Computed values

* orthorhombic GaGdO3 [Pnma], O interstitial: DFT-r2SCAN binding energy of one added O atom -1.96 eV, volume that one added O atom takes up 11.1 Å³, change of the cell's net moment with one O atom added 0.00 μB
* orthorhombic Zn2HgO3 [Fdd2], O interstitial: DFT-r2SCAN binding energy of one added O atom -1.28 eV, volume that one added O atom takes up 10.3 Å³, change of the cell's net moment with one O atom added 0.00 μB
* tetragonal Ta3B2 [P4/mbm], O interstitial: DFT-r2SCAN binding energy of one added O atom 0.95 eV, volume that one added O atom takes up 7.9 Å³, change of the cell's net moment with one O atom added 0.00 μB
* trigonal Ti3Hf2N4 [P-3m1], O interstitial: DFT-r2SCAN binding energy of one added O atom 4.68 eV, volume that one added O atom takes up 1.7 Å³, change of the cell's net moment with one O atom added 0.00 μB